Crystal, System, Method, Remark, Harmonic wavenumber (intensity-weighted mean) [cm-1]
amorphous SiO2 with 4.1 OH per nm², "band of the rock of CH3 bonded to C (mixed with the rock of CH3 bonded to N; C-C stretch of CH3 bonded to C; the highest in wavenumber of 3 such; 3 modes per cell) at the reacting site before the step O-H* + O-Hf(NEtMe)3* → (O)2Hf(NEtMe)2* + HNEtMe (earlier: Hf(NEtMe)4 binds at O-H and loses NEtMe as HNEtMe), 1.5 nm² cell", r2SCAN+rVV10, "such values missed their lab check in r2SCAN+rVV10; one small patch, and a learned potential made the glass", 1078